Calculated properties

Q: What does r²SCAN+U shifted to the HSE06 gap give for InTi₂(PO₄)₃ (space group R-3c)?
A: The lowest photon energy with direct absorption coefficient α_dir ≥ 1 μm⁻¹ is 2.97 eV, the theoretical onset energy in excess of the band gap E_g is 0.06 eV, the lowest photon energy with direct absorption coefficient α_dir ≥ 10 μm⁻¹ is 3.02 eV, the direct absorption coefficient at 589 nm is 0.00 per μm and the ideal PCE at 0.5 μm absorber thickness (direct transitions only) is 4.4 %.

Q: What does r²SCAN+rVV10 give for SrSn₆Bi₂ (space group C2/m)?
A: The EFG V_zz (Sr) is 4.19 ×10²¹ V/m², the Sr-site field-gradient asymmetry parameter is 0.32, the magnitude of C_Q(Sr) is 30.9 MHz, the highest-frequency Sr NQR line is 5.11 MHz, the EFG V_zz (Bi) is -31.3 ×10²¹ V/m² and the Bi-site field-gradient asymmetry parameter is 0.72.

Task: estimate the GW (G₀W₀@r²SCAN) result for Ca₂Al₂O₅ (C2A) (space group Fmmm).
Answer: theoretical electronic band gap 6.29 eV

Q: What does r²SCAN+rVV10 give for BaAuAmSe3 (space group Cmcm)?
A: The net magnetization is 1.00 Bohr magnetons per atom.

Task: estimate the r2SCAN meta-GGA result for HfTaAs (space group Pnma).
Answer: Hf 5d PDOS at E_F (states/eV/Hf atom) 0.61, Ta 5d PDOS at E_F (states/eV/Ta atom) 0.56, As 4s PDOS at E_F (states/eV/As atom) 0.019 and As 4p PDOS at E_F (states/eV/As atom) 0.083

Task: estimate the r2SCAN meta-GGA result for TiVRh₆ (space group P4/mmm).
Answer: magnitude of C_Q(V) 0.063 MHz and highest-frequency V NQR line 0.013 MHz

Q: What does r²SCAN+U give for alluaudite-type NaCo₃(HPO₄)₂(PO₄)?
A: The 11 component of the elastic stiffness tensor in Voigt notation is 173 GPa, the 12 component of the elastic stiffness tensor in Voigt notation is 66.6 GPa, the 13 component of the elastic stiffness tensor in Voigt notation is 76.2 GPa, the 22 component of the elastic stiffness tensor in Voigt notation is 207 GPa, the 23 component of the elastic stiffness tensor in Voigt notation is 79.2 GPa and the 33 component of the elastic stiffness tensor in Voigt notation is 194 GPa.

Task: estimate the r²SCAN + SOC result for C₈H₂₀AuF₆N₄P (space group C2/m).
Answer: valence-band spin-splitting energy 0.00 meV, linear-in-k valence-band spin-splitting parameter 0.00 eV Å, spin-orbit-induced spin splitting in the conduction band 0.00 meV and SOC-induced spin-splitting parameter α (conduction band) 0.00 eV Å